DFT results

Task: estimate the rev-vdW-DF2 result for PF3-covered Ni/Si-terminated NiSi(010) (b < a < c setting) (1.16 nm² cell) (remark: not checked against measurements; the surface itself rearranges).
Answer: mean adsorption energy per adsorbate (negative if bound) (4.3 per nm²) -1.00 eV and mean adsorption energy per adsorbate (negative if bound) (5.2 per nm²) -0.94 eV

Q: What does harmonic transition-state theory on rev-vdW-DF2 give for the elementary step Co(CH2CHCH2)(CO)2* + * → Co(CH2CHCH2)(CO)* + CO* on Co(0001) (remark: this method missed its lab check on barriers; the saddle has no imaginary mode on a rigid slab)?
A: The log10 of the forward rate constant in s⁻¹ (200 °C) is 10.7, the log10 of the forward rate constant in s⁻¹ (300 °C) is 11.2, the log10 of the forward rate constant in s⁻¹ (400 °C) is 11.6 and the log10 of the backward rate constant in s⁻¹ (300 °C, per site at unit coverages) is 10.2.

Q: What does transition-state theory on rev-vdW-DF2//r2SCAN+rVV10 give for the reaction Ru(chd)(CO)3 → Ru(chd)(CO)2* + CO (Ru(chd)(CO)3 = tricarbonyl(1,3-cyclohexadiene)ruthenium) on hydroxylated m-ZrO2(-111) slab carrying 4.5 bridging OH per nm² (1.33 nm² cell, gas at 10 Pa) (remark: this method missed its lab check on sticking probabilities)?
A: The log10 of the net rate per site in s⁻¹, ignoring competing reactions (150 °C) is -10.2, the log10 of the net rate per site in s⁻¹, ignoring competing reactions (250 °C) is -8.6, the log10 of the net rate per site in s⁻¹, ignoring competing reactions (350 °C) is -7.4 and the log10 of the net rate per site in s⁻¹, ignoring competing reactions (450 °C) is -6.6.

Q: What does PBEsol (partly with r2SCAN force constants) + T-matrix and Boltzmann transport give for Al on C's site in 4H-SiC (P63mc) (4H polytype, hexagonal (h) C site, charge -1, no free-carrier scattering, averaged over directions) (remark: the same calculation in r2SCAN missed its lab check on dopants that give free carriers; the defect's scattering is probably a little low; from a small supercell, whose images affect the defect strongly)?
A: The threshold defect concentration (lowering the lattice thermal conductivity at 300 K by 10%) is 2.9e+18 cm⁻³ and the threshold defect concentration (lowering the lattice thermal conductivity at 300 K by 50%) is 6.3e+19 cm⁻³.

Q: What does DFT-PBEsol give for Sn at the fcc Rh Σ5 (310)[001] symmetric tilt GB (one solute atom per 0.91 nm²) (remark: only its sign in r2SCAN was checked against measurements)?
A: The Rice-Wang change in the work of separation per solute atom (negative if embrittling) (solute at its most stable site on either fracture surface) is -1.34 eV.

Q: What does PBEsol ΔSCF on r2SCAN+rVV10 geometries give for a C atom (bonded to 3 H and C; one of 2 alike) of intact adsorbed acetone on a-HfO2 (6.7 OH/nm²) (coverage 0.84 per nm²) (remark: its lab check passed, but had no case like this; one small patch, and a learned potential made the glass; a bond of the surface opens)?
A: The core-level C 1s binding energy (from the vacuum level of the adsorbate-free surface, calibrated to one measured line) is 289.20 eV.

Task: estimate the DFT-r2SCAN result for a Ga atom (bonded to 4 O; 2.93 Å from the defect) at interstitial H (charge -1; as a hydroxyl; nearest metals Ga at 2.4 Å, Ga at 2.5 Å, Ga at 2.7 Å, In at 2.8 Å and Ga at 2.9 Å) in amorphous InGaZnO4 (remark: such values missed their lab check; a learned potential made the glass; it may ionize in a larger cell; metals trap two of the electrons, and in HSE06 such forms are almost never as stable as charge +1).
Answer: quadrupole coupling C_Q of ⁷¹Ga 14.2 MHz and field-gradient asymmetry η 0.31

Q: What does B2GP-PLYP-D3(BJ)//ωB97X-D3(BJ) give for the ionizing collision of an electron with a free GeClI3 molecule producing GeI3 + Cl⁺ + 2e (remark: not checked against measurements)?
A: The thermochemical threshold energy at 0 K is 16.36 eV.